Relaxed structures from a DFT study of N on Ge's site next to interstitial O in Ge (Fd-3m); at the measured lattice

They can include metastable forms, forms that only their symmetry keeps from distorting, and reference structures, such as a clean host or a free molecule. Many lattices were held, and may come from another functional. Learned potentials proposed many of the starting structures, and made any amorphous part.

A supercell with the defect (63 Ge, 1 N and 1 O atoms, charge -1), relaxed in r2SCAN:
65
Lattice="-11.3141 0.0001 0 -0.0001 11.3155 0 0 0 -11.3156" pbc="T T T"
Ge -2.336 3.581 -10.653
Ge -2.085 9.252 -10.67
Ge -10.649 0.694 -10.638
Ge -4.61 1.298 -10.573
Ge -7.801 3.557 -10.598
Ge -10.649 6.346 -10.625
Ge -4.965 6.41 -10.57
Ge -7.785 9.217 -10.607
Ge -0.791 2.137 -9.272
Ge -3.453 10.766 -9.291
Ge -9.224 4.966 -9.191
Ge -6.365 7.833 -9.173
Ge -0.733 7.796 -9.222
Ge -9.2 10.643 -9.206
Ge -6.363 2.214 -9.143
Ge -3.56 5.021 -9.13
Ge -7.76 0.723 -7.783
Ge -10.642 3.53 -7.805
Ge -7.78 6.375 -7.779
Ge -10.607 9.192 -7.815
Ge -4.916 9.294 -7.832
Ge -2.108 0.742 -7.745
Ge -4.961 3.589 -7.709
Ge -2.103 6.391 -7.746
Ge -9.169 2.135 -6.36
Ge -9.208 7.773 -6.383
Ge -3.527 7.816 -6.369
Ge -6.341 10.637 -6.36
Ge -0.711 10.595 -6.394
Ge -3.542 2.144 -6.322
Ge -0.72 4.929 -6.346
Ge -6.39 4.965 -6.315
Ge -10.634 0.708 -5.008
Ge -10.586 6.325 -4.956
Ge -7.763 9.173 -4.99
Ge -4.921 0.688 -4.898
Ge -7.716 3.502 -4.857
Ge -2.092 3.501 -4.888
Ge -4.928 6.313 -4.919
Ge -2.104 9.189 -4.943
Ge -6.372 7.725 -3.571
Ge -0.688 7.753 -3.557
Ge -9.253 10.575 -3.642
Ge -0.746 1.994 -3.495
Ge -9.198 4.912 -3.506
Ge -3.443 10.637 -3.506
Ge -6.251 2.094 -3.377
Ge -3.519 4.87 -3.425
Ge -7.909 0.689 -2.228
Ge -4.921 9.132 -2.229
Ge -10.649 3.485 -2.139
Ge -7.773 6.331 -2.116
Ge -2.115 6.383 -2.115
Ge -10.591 9.16 -2.147
Ge -2.292 0.83 -1.944
Ge -4.789 3.44 -1.749
Ge -6.511 10.48 -0.987
Ge -0.699 10.647 -0.831
Ge -9.208 2.117 -0.703
Ge -0.759 4.906 -0.724
Ge -6.347 4.964 -0.658
Ge -9.183 7.762 -0.713
Ge -3.542 7.801 -0.7
O -5.411 0.536 -0.628
N -3.841 2.78 -0.185

A supercell with the defect (63 Ge, 1 N and 1 O atoms, charge -1), relaxed in HSE06:
65
Lattice="-11.3141 0.0001 0 -0.0001 11.3155 0 0 0 -11.3156" pbc="T T T"
Ge -2.349 3.576 -10.662
Ge -2.082 9.256 -10.674
Ge -10.652 0.695 -10.64
Ge -4.605 1.301 -10.574
Ge -7.797 3.552 -10.593
Ge -10.654 6.342 -10.623
Ge -4.964 6.414 -10.57
Ge -7.788 9.214 -10.612
Ge -0.796 2.138 -9.277
Ge -3.449 10.769 -9.292
Ge -9.221 4.965 -9.193
Ge -6.367 7.837 -9.175
Ge -0.731 7.799 -9.223
Ge -9.2 10.643 -9.21
Ge -6.355 2.213 -9.137
Ge -3.559 5.022 -9.133
Ge -7.76 0.721 -7.786
Ge -10.644 3.531 -7.807
Ge -7.778 6.373 -7.78
Ge -10.603 9.192 -7.815
Ge -4.917 9.297 -7.835
Ge -2.106 0.742 -7.743
Ge -4.954 3.591 -7.705
Ge -2.104 6.394 -7.748
Ge -9.169 2.133 -6.364
Ge -9.204 7.773 -6.382
Ge -3.534 7.814 -6.371
Ge -6.341 10.638 -6.359
Ge -0.706 10.594 -6.396
Ge -3.538 2.143 -6.319
Ge -0.721 4.933 -6.348
Ge -6.388 4.963 -6.315
Ge -10.63 0.707 -5.01
Ge -10.588 6.327 -4.955
Ge -7.761 9.173 -4.988
Ge -2.107 9.189 -4.95
Ge -4.92 0.689 -4.896
Ge -7.714 3.5 -4.858
Ge -2.088 3.5 -4.885
Ge -4.929 6.309 -4.917
Ge -6.371 7.724 -3.57
Ge -0.691 7.757 -3.559
Ge -9.25 10.576 -3.641
Ge -0.743 1.987 -3.495
Ge -9.199 4.91 -3.508
Ge -3.438 10.637 -3.507
Ge -6.245 2.096 -3.372
Ge -3.519 4.866 -3.423
Ge -7.906 0.691 -2.227
Ge -4.919 9.131 -2.23
Ge -10.649 3.481 -2.137
Ge -7.776 6.331 -2.117
Ge -2.115 6.382 -2.117
Ge -10.594 9.163 -2.148
Ge -2.304 0.844 -1.938
Ge -4.789 3.444 -1.741
Ge -6.507 10.481 -0.986
Ge -0.703 10.653 -0.84
Ge -9.205 2.118 -0.702
Ge -0.762 4.902 -0.725
Ge -6.351 4.967 -0.653
Ge -9.19 7.76 -0.714
Ge -3.539 7.8 -0.702
O -5.419 0.524 -0.598
N -3.847 2.777 -0.188

A supercell with the defect (63 Ge, 1 N and 1 O atoms, charge -1), relaxed in PBEsol:
65
Lattice="-11.3141 0.0001 0 -0.0001 11.3155 0 0 0 -11.3156" pbc="T T T"
Ge -2.221 3.465 -10.684
Ge -10.612 0.725 -10.586
Ge -4.503 1.185 -10.631
Ge -7.766 3.569 -10.627
Ge -10.628 6.368 -10.612
Ge -4.959 6.386 -10.585
Ge -7.798 9.204 -10.582
Ge -2.105 9.222 -10.63
Ge -0.736 2.15 -9.214
Ge -6.278 2.225 -9.217
Ge -9.209 4.953 -9.201
Ge -3.533 4.95 -9.211
Ge -6.361 7.81 -9.18
Ge -0.723 7.786 -9.196
Ge -9.188 10.641 -9.178
Ge -3.467 10.708 -9.237
Ge -7.733 0.745 -7.803
Ge -10.634 3.556 -7.769
Ge -7.792 6.374 -7.785
Ge -2.129 6.369 -7.766
Ge -10.624 9.211 -7.781
Ge -4.946 9.268 -7.806
Ge -2.112 0.743 -7.739
Ge -4.942 3.59 -7.722
Ge -9.167 2.164 -6.362
Ge -9.218 7.782 -6.376
Ge -3.524 7.839 -6.362
Ge -6.358 10.645 -6.361
Ge -0.738 10.608 -6.35
Ge -3.538 2.148 -6.32
Ge -6.397 4.96 -6.339
Ge -0.723 4.963 -6.345
Ge -10.68 0.744 -4.966
Ge -4.945 6.335 -4.958
Ge -7.798 9.201 -4.98
Ge -4.965 0.721 -4.909
Ge -7.756 3.534 -4.868
Ge -2.128 3.557 -4.894
Ge -10.626 6.373 -4.934
Ge -2.152 9.247 -4.868
Ge -6.405 7.718 -3.598
Ge -9.298 10.593 -3.615
Ge -9.211 4.954 -3.518
Ge -0.733 7.786 -3.52
Ge -6.298 2.138 -3.429
Ge -0.789 2.101 -3.445
Ge -3.589 4.897 -3.45
Ge -3.543 10.708 -3.427
Ge -7.914 0.706 -2.236
Ge -4.97 9.1 -2.217
Ge -10.632 3.539 -2.106
Ge -7.786 6.34 -2.104
Ge -2.146 6.362 -2.112
Ge -10.662 9.211 -2.107
Ge -2.334 0.902 -1.836
Ge -4.787 3.352 -1.841
Ge -6.556 10.454 -0.985
O -5.353 0.445 -0.679
Ge -9.196 2.131 -0.702
Ge -6.293 4.947 -0.716
Ge -0.744 4.941 -0.694
Ge -9.198 7.802 -0.711
Ge -3.547 7.796 -0.701
Ge -0.737 10.706 -0.718
N -3.372 2.313 -0.556

A supercell with the defect (63 Ge, 1 N and 1 O atoms, charge -1), relaxed in RPBE:
65
Lattice="-11.3141 0.0001 0 -0.0001 11.3155 0 0 0 -11.3156" pbc="T T T"
Ge -2.211 3.474 -10.666
Ge -10.612 0.725 -10.588
Ge -4.502 1.185 -10.62
Ge -7.764 3.57 -10.63
Ge -10.625 6.37 -10.616
Ge -4.957 6.384 -10.586
Ge -7.795 9.206 -10.574
Ge -2.103 9.223 -10.633
Ge -0.731 2.15 -9.207
Ge -6.282 2.221 -9.215
Ge -9.209 4.953 -9.204
Ge -3.533 4.954 -9.202
Ge -6.359 7.807 -9.178
Ge -0.723 7.786 -9.197
Ge -9.189 10.644 -9.176
Ge -3.472 10.701 -9.237
Ge -7.732 0.748 -7.802
Ge -10.63 3.557 -7.766
Ge -7.793 6.372 -7.787
Ge -2.129 6.373 -7.762
Ge -10.624 9.211 -7.783
Ge -4.945 9.269 -7.806
Ge -2.114 0.74 -7.741
Ge -4.944 3.589 -7.72
Ge -9.165 2.165 -6.36
Ge -9.218 7.781 -6.377
Ge -3.524 7.843 -6.361
Ge -6.358 10.645 -6.36
Ge -0.74 10.606 -6.352
Ge -3.538 2.146 -6.32
Ge -6.401 4.96 -6.34
Ge -0.725 4.961 -6.343
Ge -10.682 0.749 -4.973
Ge -4.942 6.337 -4.965
Ge -7.798 9.201 -4.982
Ge -4.964 0.721 -4.908
Ge -7.755 3.534 -4.866
Ge -2.13 3.556 -4.891
Ge -10.625 6.373 -4.935
Ge -2.152 9.249 -4.867
Ge -6.405 7.716 -3.604
Ge -9.304 10.592 -3.623
Ge -3.6 4.896 -3.452
Ge -9.214 4.953 -3.516
Ge -0.734 7.783 -3.519
Ge -6.299 2.141 -3.429
Ge -0.791 2.093 -3.445
Ge -3.54 10.707 -3.426
Ge -7.919 0.704 -2.242
Ge -4.968 9.097 -2.221
Ge -10.635 3.535 -2.107
Ge -7.787 6.343 -2.105
Ge -2.15 6.358 -2.114
Ge -10.66 9.21 -2.109
Ge -2.331 0.901 -1.839
Ge -4.788 3.353 -1.846
Ge -6.562 10.447 -0.986
O -5.353 0.453 -0.687
Ge -9.195 2.129 -0.703
Ge -6.294 4.948 -0.722
Ge -0.744 4.941 -0.693
Ge -9.195 7.806 -0.709
Ge -3.547 7.795 -0.701
Ge -0.736 10.704 -0.724
N -3.363 2.32 -0.543
